Within r²SCAN with the coupling to phonons, Sc5Se6 (C2/m) is found to have a γ (r2SCAN, with SOC correction if any) of 17.31 mJ/(mol K²).

HfTiC2 (R-3m) was studied in Eliashberg theory (on r²SCAN's linear response, with PBEsol's spin-orbit correction), where its γ (r2SCAN, with SOC correction if any) equals 1.34 mJ/(mol K²), its anisotropic Eliashberg Tc (r2SCAN, with any spin-orbit correction) equals 0.0 K, its electron-phonon coupling constant λ equals 0.21, its r2SCAN-based isotropic Migdal–Eliashberg critical temperature corrected for spin-orbit interaction where applicable equals 0.0 K, its product λ⟨ω²⟩ of EPC constant and mean square phonon frequency in r2SCAN, with any SOC correction equals 582 meV² and its ω_log equals 42.6 meV.

Sc3ZrN4 (Pm-3m) (spin-orbit: if heavy) was studied in r²SCAN with the coupling to phonons, where its γ (r2SCAN, with SOC correction if any) equals 3.15 mJ/(mol K²).

Within r²SCAN with the coupling to phonons, MgZr3C2 (P63/mmc) is found to have a γ (r2SCAN, with SOC correction if any) of 8.30 mJ/(mol K²).